{"formula": "Cu3ScS3", "sg": "R-3, No. 148", "xc": "the RPA on the volume (on PBEsol's orbitals)", "RPA atomic volume [Å³ per atom]": 16.29}
{"formula": "Cs3CoO3(O2)", "sg": "C2/m, No. 12", "xc": "r2SCAN+U", "mean atomic volume [Å³ per atom]": 22.7}
{"formula": "Mn2VGa", "sg": "Fm-3m, No. 225", "xc": "DFT (r2SCAN)", "ΔEf [eV atom⁻¹]": -0.31}
{"formula": "HoClF2", "sg": "P42/mnm, No. 136", "xc": "DFT (r2SCAN)", "density [g/cm^3]": 4.69, "energy relative to competing phases [meV per atom]": 64}